Simulation summary

r2SCAN+rVV10 gives TiTe5 (P2/m) a heat of formation of -0.35 eV/atom. r²SCAN predicts that BaO3Se (P21/m, #11) has a shear modulus μ of 27 GPa and a modulus of elasticity of 68 GPa. r2SCAN+rVV10 predicts that MoO20P4V3 (P2, #3) has a cell volume per atom of 11.1 Å^3/atom. r²SCAN gives delafossite AgLuO2 a magnetization M of 0.00 μ_B/atom. r²SCAN gives α-La2S3 a bulk modulus B_0 of 71 GPa. GGA-PBEsol gives Hf15IrGe16 (Cm) a calculated density of 11.75 g/cm^3, an energy above the convex hull of competing phases of 83 meV/atom and a DOS(E_F) of 0.35 per eV per atom. HSE gives Ca4O32V8WZr3 (Cm, #8) a calculated band gap E_g of 1.32 eV. r2SCAN+rVV10 gives Bi3Pd2Se (P-3m1, #164) a shear modulus μ of 19 GPa and a modulus of elasticity of 52 GPa.